{"formula": "methylated a-SiO2 representing SiOCH, with surface densities of 2.8 nm⁻² for Si-CH3 and 1.4 nm⁻² for OH", "case": "WF6 adsorbed, A = 1.45 nm² per cell", "xc": "ωB97M-V//r²SCAN+rVV10", "remark": "not checked against measurements; one patch of a glass that a learned potential made; the slab may have a lower form", "molecular ΔE_ads (negative for binding) [eV]": -0.49}